When monoclinic C<sub>14</sub>H<sub>18</sub>I<sub>2</sub>N<sub>2</sub>P<sub>2</sub> (P2<sub>1</sub>) is calculated with r²SCAN+rVV10, the 2p orbital population per C atom (occupied states) is 2.9, the normalized first moment of the occupied C 2p projected density of states about the VBM is -5.47 eV, the 1s orbital population per H atom (occupied states) is 0.7, the normalized first moment of the occupied H 1s projected density of states about the VBM is -5.90 eV, the 3p orbital population per P atom (occupied states) is 2.5 and the normalized first moment of the occupied P 3p projected density of states about the VBM is -4.46 eV.
We ran r2SCAN on tetragonal Sc<sub>4</sub>NiB<sub>14</sub> (P4/mnc) and found that its reflectivity for light of wavelength 450 nm is 39 %, its reflectivity for light of wavelength 550 nm is 45 %, its reflectivity for light of wavelength 633 nm is 48 % and its reflectivity for light of wavelength 650 nm is 48 %.